Calculated properties

[SCAN] ordered FeSi0.75Ge0.25 (space group Im-3m, #229): mixing enthalpy with respect to Pm-3m FeSi and Pm-3m FeGe = 31.87 meV per atom